Calculated properties

Crystal, Space group, Method, Remark, me* [mₑ]
CaPbSSe, #160, r2SCAN, -, 0.26
HfN2Zn, #166, LDA, -, 0.56
Al2LiO6Ta, #58, r2SCAN, -, 1.60
Ca2Ga2Se5, P-3m1, r²SCAN+D3(BJ), -, 0.14
CaLaPTe, #160, r2SCAN, -, 0.40
Mg3Hg3S4Se2, P3m1, r2SCAN, -, 0.10
Ag2Cl6InK, #148, r2SCAN, -, 0.60
GeLaMoO8Y, #82, PBEsol, doubtful, 2.60